Within r2SCAN+rVV10 with HSE06 band edges, h-BN monolayer/ZrN (100) is found to have an n-SBH of 0.739 eV and a p-SBH of 4.882 eV.
the YAs/GaN (0001) contact was studied in r2SCAN with HSE06 band edges (remark: this method failed its lab check), where its n-SBH equals -0.08 eV and its p-SBH equals 3.23 eV.
Within r2SCAN+rVV10 with HSE06 band edges, Al (001) on SiC (11−20) (4H type) is found to have an n-SBH of 1.49 eV. As measured, Al on SiC has a Schottky barrier for electrons of 1.3 eV (300 K, n-type; average where reported values spread).
the ZrSi2/Si (110) contact, with Mo segregated at the interface was studied in r2SCAN with HSE06 band edges (remark: this method failed its lab check), where its n-SBH equals 0.52 eV and its p-SBH equals 0.59 eV.
the ScGa3/AlN (0001) contact was studied in r2SCAN with HSE06 band edges (remark: this method failed its lab check), where its n-SBH equals 2.29 eV and its p-SBH equals 3.32 eV.
Within r2SCAN+rVV10 with HSE06 band edges, 4H SiC (10-10) with a Cu3Ge (100) overlayer (remark: this method failed a lab check: a barrier's change between two metals on one substrate) is found to have an n-SBH of 1.79 eV and a p-SBH of 1.35 eV.
Within r2SCAN+rVV10 with HSE06 band edges, Mg4Nb2O9 (0001) with an In (101) overlayer (remark: this method failed a lab check: a barrier's change between two metals on one substrate) is found to have an n-SBH of 1.89 eV and a p-SBH of 3.36 eV.
Within r2SCAN with HSE06 band edges, the NbRh3/AlGaN2 (10-10) contact (remark: this method failed its lab check) is found to have an n-SBH of 1.86 eV and a p-SBH of 2.32 eV.
TlF (100) with a Sb (0001) overlayer was studied in r2SCAN+rVV10 with HSE06 band edges (remark: this method failed a lab check: a barrier's change between two metals on one substrate), where its n-SBH equals 1.55 eV and its p-SBH equals 1.94 eV.
the LaNi3/AlGaN2 (000-1) contact was studied in r2SCAN with HSE06 band edges (remark: this method failed its lab check), where its n-SBH equals 2.30 eV and its p-SBH equals 1.88 eV.
RbLaO2 (0001) with a PdCoO2 (0001) overlayer was studied in r2SCAN+rVV10 with HSE06 band edges (remark: this method failed a lab check: a barrier's change between two metals on one substrate), where its n-SBH equals 4.09 eV and its p-SBH equals 0.65 eV.
Within r2SCAN+rVV10 with HSE06 band edges, rhombohedral Al2O3 (0001) with a MgAg (111) overlayer (remark: this method failed a lab check: a barrier's change between two metals on one substrate) is found to have an n-SBH of 3.74 eV and a p-SBH of 4.46 eV.